Computed values

Ca4Al2Si2O11 (C2) by r²SCAN => C44 75.7 GPa, C55 75.1 GPa, C66 91.9 GPa, C15 16.6 GPa, C25 -18.5 GPa, C35 -0.7 GPa
TmMgInBr₆ (P3̄1c, trigonal) by HSE06 (remark: 4f levels left out) => computed band gap 3.87 eV
pharmacolite (CaHAsO₄·2H₂O) by r²SCAN+rVV10 => magnitude of e²qQ/h at the As site 75.5 MHz, highest As NQR frequency 39.7 MHz
Ba₂GaSn (P2₁/m, monoclinic) by r²SCAN => number of 5p electrons per barium atom in filled states 6.0, barium 5p band centre (filled states only, valence band top at zero) -14.05 eV, number of 4s electrons per gallium atom in filled states 1.5, gallium 4s band centre (filled states only, valence band top at zero) -5.57 eV, number of 4p electrons per gallium atom in filled states 2.7, gallium 4p band centre (filled states only, valence band top at zero) -1.45 eV